Calculated properties

r2SCAN + Boltzmann transport with a constant relaxation time run on LuNi (Pnma), r2SCAN structure, axes b < c < a (remark: this method missed its lab check on Hall coefficients for a constant mean free path; a component's sign depends on the scattering that is assumed; so anisotropic that a polycrystal's value can lie far from the mean) finished: weak-field ordinary Hall coefficient at 295 K with the magnetic field along the a axis = 1.45 ×10⁻¹⁰ m³/C, normal Hall coefficient at 295 K (low field along b, negative for n-type conduction) = -0.570 ×10⁻¹⁰ m³/C, low-field ordinary R_H (295 K, H ∥ c) = 2.16 ×10⁻¹⁰ m³/C, direction-averaged initial slope dρ_H/dB of the ordinary Hall resistivity at 295 K (negative if electron-like) = 1.01 ×10⁻¹⁰ m³/C
r2SCAN + Boltzmann transport with a constant relaxation time run on CaPt₅ (P6/mmm), r2SCAN structure (remark: this method missed its lab check on Hall coefficients for a constant mean free path; the mean Hall coefficient's sign depends on the scattering that is assumed) finished: weak-field ordinary Hall coefficient at 295 K with the magnetic field along the a axis = 0.775 ×10⁻¹⁰ m³/C, low-field ordinary R_H (295 K, H ∥ c) = 1.99 ×10⁻¹⁰ m³/C, direction-averaged initial slope dρ_H/dB of the ordinary Hall resistivity at 295 K (negative if electron-like) = 1.18 ×10⁻¹⁰ m³/C
r2SCAN + Boltzmann transport with a constant relaxation time run on Nb₄B₃C₂ (Cmcm), r2SCAN structure, axes c < a < b (remark: this method missed its lab check on Hall coefficients for a constant mean free path; so anisotropic that a polycrystal's value can lie far from the mean) finished: weak-field ordinary Hall coefficient at 295 K with the magnetic field along the a axis = -2.89 ×10⁻¹⁰ m³/C, normal Hall coefficient at 295 K (low field along b, negative for n-type conduction) = -6.05 ×10⁻¹⁰ m³/C, low-field ordinary R_H (295 K, H ∥ c) = -2.34 ×10⁻¹⁰ m³/C, direction-averaged initial slope dρ_H/dB of the ordinary Hall resistivity at 295 K (negative if electron-like) = -3.76 ×10⁻¹⁰ m³/C
r2SCAN + SOC + Boltzmann transport with a constant mean free path run on Zr₅Sb₄ (P6₃/mcm), r2SCAN structure (remark: the same calculation in r2SCAN missed its lab check; the mean Hall coefficient's sign depends on the scattering that is assumed; so anisotropic that a polycrystal's value can lie far from the mean) finished: weak-field ordinary Hall coefficient at 295 K with the magnetic field along the a axis = -6.22 ×10⁻¹⁰ m³/C, low-field ordinary R_H (295 K, H ∥ c) = 15.6 ×10⁻¹⁰ m³/C, direction-averaged initial slope dρ_H/dB of the ordinary Hall resistivity at 295 K (negative if electron-like) = 1.05 ×10⁻¹⁰ m³/C
LAK + Boltzmann transport with a constant mean free path run on Cu₂HfIn (Fm-3m), r2SCAN structure (remark: the same calculation in r2SCAN missed its lab check) finished: 295 K ordinary Hall coeff. (low field, − for electrons, + for holes) = -2.50 ×10⁻¹⁰ m³/C
r2SCAN + Boltzmann transport with a constant relaxation time run on Li₄Sr₃Sb₄ (Immm), r2SCAN structure, axes a < b < c (remark: this method missed its lab check on Hall coefficients for a constant mean free path; without dispersion, so weakly bound layers or chains may lie too far apart; its Fermi surface is small, so slight doping could change this greatly; a component's sign depends on the scattering that is assumed; so anisotropic that a polycrystal's value can lie far from the mean) finished: weak-field ordinary Hall coefficient at 295 K with the magnetic field along the a axis = 66.1 ×10⁻¹⁰ m³/C, normal Hall coefficient at 295 K (low field along b, negative for n-type conduction) = 188 ×10⁻¹⁰ m³/C, low-field ordinary R_H (295 K, H ∥ c) = 42.7 ×10⁻¹⁰ m³/C, direction-averaged initial slope dρ_H/dB of the ordinary Hall resistivity at 295 K (negative if electron-like) = 99.0 ×10⁻¹⁰ m³/C
r2SCAN + SOC + Boltzmann transport with a constant mean free path run on Zr5Pt3 (P63/mcm), r2SCAN structure (remark: the same calculation in r2SCAN missed its lab check; may not be converged; so anisotropic that a polycrystal's value can lie far from the mean) finished: weak-field ordinary Hall coefficient at 295 K with the magnetic field along the a axis = -2.60 ×10⁻¹⁰ m³/C, low-field ordinary R_H (295 K, H ∥ c) = 3.67 ×10⁻¹⁰ m³/C, direction-averaged initial slope dρ_H/dB of the ordinary Hall resistivity at 295 K (negative if electron-like) = -0.510 ×10⁻¹⁰ m³/C
r2SCAN + Boltzmann transport with a constant relaxation time run on ZrAs₂ (Pnma), r2SCAN structure, axes b < a < c (remark: this method missed its lab check on Hall coefficients for a constant mean free path; the mean Hall coefficient's sign depends on the scattering that is assumed; so anisotropic that a polycrystal's value can lie far from the mean) finished: weak-field ordinary Hall coefficient at 295 K with the magnetic field along the a axis = 46.3 ×10⁻¹⁰ m³/C, normal Hall coefficient at 295 K (low field along b, negative for n-type conduction) = -31.5 ×10⁻¹⁰ m³/C, low-field ordinary R_H (295 K, H ∥ c) = 9.03 ×10⁻¹⁰ m³/C, direction-averaged initial slope dρ_H/dB of the ordinary Hall resistivity at 295 K (negative if electron-like) = 7.96 ×10⁻¹⁰ m³/C
PBEsol + Boltzmann transport with a constant relaxation time run on Hf5ZnSb3 (P63/mcm), r2SCAN structure (remark: the same calculation in r2SCAN missed its lab check on Hall coefficients for a constant mean free path) finished: weak-field ordinary Hall coefficient at 295 K with the magnetic field along the a axis = 3.20 ×10⁻¹⁰ m³/C, low-field ordinary R_H (295 K, H ∥ c) = -12.2 ×10⁻¹⁰ m³/C, direction-averaged initial slope dρ_H/dB of the ordinary Hall resistivity at 295 K (negative if electron-like) = -1.93 ×10⁻¹⁰ m³/C
PBEsol + Boltzmann transport with a constant relaxation time run on face-centered cubic La, r2SCAN structure (remark: the same calculation in r2SCAN missed its lab check on Hall coefficients for a constant mean free path; the structure isn't fully relaxed; the lattice has imaginary phonons at 295 K in one or more functionals) finished: 295 K ordinary Hall coeff. (low field, − for electrons, + for holes) = -0.315 ×10⁻¹⁰ m³/C
HSE06 + Boltzmann transport with a constant mean free path run on CaRu₂Ge₂ (I4/mmm), r2SCAN structure (remark: the same calculation in r2SCAN missed its lab check; so anisotropic that a polycrystal's value can lie far from the mean) finished: weak-field ordinary Hall coefficient at 295 K with the magnetic field along the a axis = -16.3 ×10⁻¹⁰ m³/C, low-field ordinary R_H (295 K, H ∥ c) = 4.67 ×10⁻¹⁰ m³/C, direction-averaged initial slope dρ_H/dB of the ordinary Hall resistivity at 295 K (negative if electron-like) = -9.34 ×10⁻¹⁰ m³/C
LAK + Boltzmann transport with a constant relaxation time run on C15 Al₂Sc, r2SCAN structure (remark: the same calculation in r2SCAN missed its lab check on Hall coefficients for a constant mean free path) finished: 295 K ordinary Hall coeff. (low field, − for electrons, + for holes) = 4.08 ×10⁻¹⁰ m³/C